DFT results

cassiterite (SnO2), oxygen vacancy next to an oxygen vacancy (V_O–V_O), charge +2, atom: Sn with 4 O at 2.05 to 2.06 Å, 2.1 Å from the defect | r²SCAN (remark: the vacancy's electrons may be shared out unevenly) | ground-state q_Bader(Sn) 1.91 e | change in Sn Bader charge relative to the perfect crystal -0.67 e
α-cristobalite SiO2(101) with 4.9 single silanols per nm², Sn atom (in Cl3H2HfO3Sn; bonded to 3 O, and to 2 O of the surface) of the adsorbed product of the step Sn-O-H* + HfCl4 → Sn-O-HfCl3* + HCl (earlier: SnCl4 binds at O-H and loses Cl as HCl, then H2O replaces the grafted group's Cl with OH, releasing HCl (three times)), coverage 0.61 per nm² | r²SCAN on r²SCAN+rVV10 geometries (remark: the product may have lower forms) | Bader atomic charge q(Sn) in the electronic ground state 2.50 e | final-state Bader charge of Sn, including the core-hole charge 2.81 e | adsorbate Bader electron gain in the core-hole state (overstates charge transfer) 0.27